Compound	Symmetry	Case	Functional	Remark	Result
monoclinic ordered Hf<sub>0.5</sub>Zr<sub>0.5</sub>O<sub>2</sub>	#7	(V<sub>O</sub> + Al<sub>Zr</sub>) complex, polar orthorhombic phase, Hf and Zr in alternate (001) planes, charge +2, spin 1/2, on the O site with 2 Hf and 2 Zr at a mean 2.19 Å, about C1 symmetry, nucleus: O with 1 Al at 1.95 Å, 1 Hf at 2.34 Å and 1 Zr at 2.51 Å, with the most spin	DFT-HSE06	-	isotropic ¹⁷O hyperfine coupling a -49.0 MHz; axial ¹⁷O hyperfine coupling b (A∥ = a + 2b) -120 MHz; quadrupole coupling eQVzz/h of ¹⁷O -12.9 MHz; field-gradient asymmetry η 0.32; net spin on the atom (in its Voronoi cell) 0.789 electrons; net s spin on the atom (in its PAW sphere) 0.012 electrons
Si(111), with one H on each top Si atom, after replacing 2.6 H per nm² by Br	-	1.15 nm² cell	r2SCAN+rVV10	this method missed its lab check on level shifts	highest occupied level of the slab (relative to vacuum) -5.43 eV; lowest unoccupied level of the slab (relative to vacuum) -4.14 eV
Si dangling bond backed by two Si and one Ge near the interface of the HfO<sub>2</sub>/SiO<sub>2</sub> stack on Si<sub>0.75</sub>Ge<sub>0.25</sub>(001) strained to Si	-	0.4 Å into the Si0.75Ge0.25 from interface 1, the upper (001) face of Si0.75Ge0.25 against SiO2, total charge 0, reaction: Si-H → H in one of that atom's back bonds	DFT-HSE06	one path at one site in one model; this method missed its lab check	forward barrier 1.70 eV; reverse barrier 0.29 eV; reaction energy (final less initial state) 1.41 eV
atomic O adsorbed on α-cristobalite SiO2(101) with 4.9 OCH3 per nm²	-	coverage 0.61 per nm², reacted: OH (with H from the surface, on C)	ωB97M-V//r2SCAN+rVV10	not checked against measurements	reactive adsorption energy from the gas (negative if exothermic) -4.82 eV; reactive adsorption energy (against half a free O2 molecule) -2.15 eV
CpH adsorbed on Si-terminated PtSi(011) (axes b < a < c)	-	-	r2SCAN+rVV10//rev-vdW-DF2	the same calculation in rev-vdW-DF2 missed its lab check on binding energies	harmonic free energy of adsorption at 10 Pa (200 °C) -1.16 eV; harmonic free energy of adsorption at 10 Pa (300 °C) -0.88 eV; harmonic free energy of adsorption at 10 Pa (400 °C) -0.60 eV
c-boron nitride	-	(V<sub>B</sub> + C<sub>B</sub>) complex, most stable configuration of each charge state	DD-r2SCAN	not checked against measurements	lowest principal value of the elastic dipole (positive if it expands the crystal) (charge 0) -5.0 eV; middle principal value of the elastic dipole (positive if it expands the crystal) (charge 0) -4.2 eV; highest principal value of the elastic dipole (positive if it expands the crystal) (charge 0) 6.5 eV
missing O atom with S added, near the boundary of amorphous Al<sub>2</sub>O<sub>3</sub> on amorphous InGa<sub>3</sub>Zn<sub>2</sub>O<sub>8</sub>	-	d<sub>int</sub> = 0.3 Å (in a-InGa<sub>3</sub>Zn<sub>2</sub>O<sub>8</sub>, from interface #1)	DFT-r2SCAN	one site in one model; includes a wider rearrangement of the stack; a lower structure may be missing; not checked against measurements	passivation reaction energy (negative if exothermic) exchanging atoms with orthorhombic S8 (Fermi level at mid-gap of amorphous InGa3Zn2O8) 0.86 eV; passivation reaction energy (negative if exothermic) from H2S, releasing H2 (Fermi level at mid-gap of amorphous InGa3Zn2O8) 1.14 eV
hydrogenated a-SiCN containing 21 atom % H (Si<sub>46</sub>N<sub>32</sub>C<sub>26</sub>H<sub>28</sub> supercell)	-	one N2 molecule, at the bottleneck of one cell, ring of 9 Si, 4 C and 5 N atoms, centered 1.38 Å from the nearest atom of the unperturbed glass, shortest contact N–H 1.92 Å	transition-state theory on r2SCAN+rVV10	not checked against measurements; the glass is a bond-switching model; for the intact gas, which may also react with the glass; uncertain by an order of magnitude or more; a real film may be far more permeable	log10 of the permeability in mol/(m s Pa) (that cell's, dilute gas, 25 °C) -57.0; log10 of the permeability in mol/(m s Pa) (that cell's, dilute gas, 200 °C) -41.6; log10 of the permeability in mol/(m s Pa) (that cell's, dilute gas, 400 °C) -33.8
gas-phase reaction Cu(dmae)2 → Cu(dmae) + dmae	-	dmae: 2-dimethylaminoethoxo	a collision-limit estimate on r2SCAN-D4//PBE0-D3(BJ)	not checked against measurements	log10 of an upper bound on the high-pressure rate constant in s⁻¹ (200 °C) -18.2; log10 of an upper bound on the high-pressure rate constant in s⁻¹ (300 °C) -11.3; log10 of an upper bound on the high-pressure rate constant in s⁻¹ (400 °C) -6.4
cleavage of the RhBr<sub>2</sub>–O bond in gas-phase RhOBr<sub>2</sub>	-	-	ωB97M-V//ωB97X-D3(BJ)	not checked against measurements; unsure, as CCSD(T) disagrees	bond dissociation energy at 0 K 3.22 eV
a 2-atom Ni cluster on bare NiSi(010), in the setting Pnma, whose b is the shortest axis	-	lowest form found, including any reaction with the surface	RPBE	the same calculation in r2SCAN+rVV10 missed its lab check; may include a change of the surface itself; it reacts with the surface, and a lower structure may well be missing; the thin slab distorts; the surface is metastable, as it has a lower form	binding energy per atom against isolated adatoms (positive if bound) -0.02 eV; energy per atom relative to the bulk metal -0.56 eV; binding energy per atom against free atoms (positive if bound) 4.69 eV
2H-molybdenum ditelluride	#194	point defect B<sub>i</sub>	DFT-HSE06	a lower state may be missing; a charge may not be stable; this method missed its lab check on levels	zero phonon line (electron capture at charge +1) 0.66 eV; relaxation energy (electron capture at charge +1) 0.22 eV; mean phonon energy (electron capture at charge +1) 24 meV; lower bound on the Huang Rhys factor (electron capture at charge +1) 9.1; classical barrier to nonradiative capture (electron capture at charge +1) 0.22 eV; emission peak if radiative (electron capture at charge +1) 0.44 eV